DFT results

| compound | space group | system | functional | remark | result |
|---|---|---|---|---|---|
| amorphous SiO2 with 4.1 F per nm² | - | etch step (*O)2SiF2 + ClF3(g) → (*O)SiF3 + *OClF2 (ClF3 breaking the Si-O back bond), at the Si that starts bonded to F at 1.56, F at 1.58, O at 1.60 and O at 1.61 Å, whose 1.61 Å bond breaks, 1.45 nm² cell | r2SCAN+rVV10 | not checked against measurements; one patch of a glass that a learned potential made; one site of one small amorphous model; the surface is metastable, as it has a lower form | pre-reaction adsorption energy (negative = favorable) -0.54 eV; reaction energy from separated reactants to product -0.24 eV |
| monoclinic hafnium oxide | - | complex formed by Ba on the Hf site and S on the O site, lowest-energy structure taken separately for each charge | DFT-HSE06 | not checked against measurements | relaxation volume in charge state +2 with the Fermi level at the valence band maximum 20.1 Å³; relaxation volume (charge state +2, electron reservoir at the CBM) 20.3 Å³; slope of defect formation energy vs. (001) biaxial tensile strain, charge state +2, Fermi level at VBM -431 meV/%; dE_f/dε (uniaxial stress ∥ [100], tensile ε > 0, q = +2, E_F = E_VBM) -115 meV/% |
| Si(100)-(2×1), with one NH2 and one H on each dimer, and every NH2 on the same side of the row | - | Zr atom (bonded to 4 N, and to N of the surface) of intact adsorbed Zr(NMe2)4, coverage 0.85 per nm² | HSE06 ΔSCF on r2SCAN+rVV10 geometries | not checked against measurements; less sure for a transition metal in a compound | CLS of Zr 3d5/2 relative to Zr coordinated to 4 N in Zr(NMe2)4 vapour -1.00 eV |
| alpha-alumina | R-3c | Ir on the Al site, charge +3, spin 3/2, about C3 symmetry, nucleus: O with 4 Al at 1.83 to 2.03 Å, 3.48 Å from the atom with the most spin, mean of 3 alike | DFT-HSE06 | - | p-projected spin magnetization within the atom's PAW sphere 0.015 electrons |
| N atom on Ir(111) precovered with 2.5 N,N′-dimethylacetamidinate (Me-amd) groups per nm² | - | 1.61 nm² cell, Me-amd: N,N'-dimethylacetamidinate | rev-vdW-DF2 | this method missed its lab check on clean surfaces | formation energy w.r.t. NH3(g) + H2(g) 0.48 eV |